Simulation summary

crystal & system & theory & remark & result \\
\hline
gas-phase dissociative ionization e⁻ + NiPr2 → NiPr + iPr⁺ + 2 e⁻ & parent molecule: diisopropylaminyl radical & r2SCAN-D4//ωB97X-D3(BJ) & not checked against measurements & thermochemical threshold energy at 0 K 10.27 eV \\
AlCl3 adsorbed on Cu(100), with half a layer of Cl in fourfold hollows (c(2×2)) & adsorbed as the whole molecule, 0.99 per square nanometre & r2SCAN+rVV10 & not checked against measurements; counts from the monomer, though the vapour can be largely dimers & adsorption energy (negative if bound) -0.70 eV \\
reaction dmpd* + O* → CH3C(CH)CHC(CH2)CH3* + OH* on Ru(0001) & dmpd: 2,4-dimethylpentadienyl & optB88-vdW//rev-vdW-DF2 & not checked against measurements & reaction energy (each species adsorbed separately) 0.29 eV \\
diffusion of the Co self-interstitial along the coincidence interface of B20 CoSi(001) with Ti-terminated TiN(111) & 6:15 coincidence cell, rotation angle 0°, TiN strained by 1.5% and -2.4% & GGA-PBEsol & the same calculation in r2SCAN missed its lab check; an idealized interface; the defect's lowest form includes an antisite, and might come apart; not relaxed in its magnetic state; the interface was relaxed in a higher electronic state & segregation energy from the same defect in bulk CoSi (negative if bound) -3.29 eV \\
amorphous SiO2 with 4.1 OH per nm² & reaction O-[C4H12NSi]* + Ti(NMe2)4 → O-Ti(NMe2)3* + [C4H12NSi]NMe2 (Ti(NMe2)4 = tetrakis(dimethylamido)titanium) at a full inhibitor layer of bis(dimethylamino)dimethylsilane (bound by SiMe2(NMe2)2 + H* → SiC4H12N* + C2H7N; 2.1 per nm²), 1.45 nm² cell, gas at 10 Pa & transition-state theory on r2SCAN+rVV10 & not checked against measurements; an unconfirmed saddle; one patch of a glass that a learned potential made; the slab has a lower form; with estimated vibrations & log10 of the net rate per site in s⁻¹, ignoring competing reactions (150 °C) -23.2; log10 of the net rate per site in s⁻¹, ignoring competing reactions (250 °C) -19.5; log10 of the net rate per site in s⁻¹, ignoring competing reactions (350 °C) -16.9 \\
In-Ga-Zn oxide (amorphous, 2:2:1 metal atomic ratio) & O atom (bonded to 1 In and 2 Ga; 3.11 Å from the defect) at interstitial H (charge -1; as H on metal; nearest metals In at 1.8 Å, In at 1.9 Å, Ga at 2.7 Å, Ga at 3.2 Å and In at 3.4 Å) & r²SCAN & such values missed their lab check; a learned potential made the glass; usually not the lowest form at this charge & quadrupole coupling C_Q of ¹⁷O 5.90 MHz; field-gradient asymmetry η 0.15 \\
initially bare TiN(100), after replacing 1.4 N per nm² by 2 O each & removal of one surface atom as TiO2(g), 0.71 nm² cell & r2SCAN+rVV10 & not checked against measurements; a rebuilt layer, which a real surface needn't reach; an upper bound & removal energy (at the easiest site found, with any ligands taken from the surface) 8.87 eV \\
the gas-phase dissociative electron attachment e⁻ + GaMeBr → GaMe + Br⁻ & - & B2GP-PLYP-D3(BJ)//ωB97X-D3(BJ) & not checked against measurements & thermochemical threshold energy at 0 K -0.84 eV \\
dissociative electron attachment to gas-phase OF yielding F⁻ and O & - & PBE0-D3(BJ)//ωB97X-D3(BJ) & not checked against measurements & thermochemical threshold energy at 0 K -0.95 eV \\
Si DB with three O nearest neighbours near the interface of SiO$_2$/4H-SiC, polar faces & 4.6 Å into the amorphous SiO2 from interface 1, the Si face, (0001), of 4H-SiC against SiO2, total charge 0, reaction: Si• + HF → Si-F + H & r²SCAN & one path at one site in one model; the released atom ends up bonded, not free; an end point may not be fully relaxed; more than one step, with one saddle converged; not checked against measurements & energy of the transition state relative to the neutral dangling bond alone and HF in the gas 0.60 eV \\
gas-phase reaction ZrCl3(SH) → ZrCl3 + SH & - & ωB97M(2)//PBE0-D3(BJ) & not checked against measurements & bond dissociation enthalpy at 298 K 359.8 kJ/mol \\
water attack on the SiN_x model cluster Si(NH$_2$)$_2$F-NHSiH$_3$ in the aqueous phase with rupture of the Si–N bond & associative pathway in pure water, 4 extra explicit H2O & ωB97M-V/SMD//B3LYP-D4 & this method missed its lab check; ωB97M-V's Si-N barriers are far below those from measured etch rates & gas-phase electronic part of the Gibbs energy barrier at 25 °C -19.1 kJ/mol; continuum solvation part of the Gibbs energy barrier at 25 °C 9.1 kJ/mol; zero-point part of the Gibbs energy barrier at 25 °C 13.0 kJ/mol; thermal enthalpy part of the Gibbs energy barrier at 25 °C -6.1 kJ/mol; entropic (-TΔS) part of the Gibbs energy barrier at 25 °C 62.3 kJ/mol \\